First-principles data

Calculations on Si on Hf's site next to Zr on Hf's site in monoclinic HfO2 (P21/c) (charge -1, spin 1/2, about C1 symmetry, nucleus: O with 3 Hf at 2.05 to 2.15 Å, 2.75 Å from the atom with the most spin) with HSE06 yield a smallest-magnitude principal value of the ¹⁷O hyperfine tensor of -26.6 MHz, a ¹⁷O A-tensor eigenvalue of intermediate magnitude of -26.8 MHz, a ¹⁷O A-tensor eigenvalue of largest magnitude of -35.5 MHz and a core-polarization contribution to the ¹⁷O isotropic hyperfine coupling constant of 1.66 MHz. With r²SCAN+rVV10, we obtain for the band of the rock of CH2 bonded to C and N (mixed with the rock of CH3 bonded to C; rock of CH3 bonded to N; the higher in wavenumber of 2 such; one mode per cell) at the reacting site before the step O-H* + (O)2Hf(NEtMe)2* → (O)3Hf(NEtMe)* + HNEtMe (earlier: Hf(NEtMe)4 binds at O-H and loses NEtMe as HNEtMe, then the grafted group loses NEtMe as HNEtMe to another O-H) on a-SiO₂ with 4.1 surface OH sites per nm² (cell area 1.5 nm²) (remark: one small patch, and a learned potential made the glass) a weight of the assigned motion in the band of 29 %.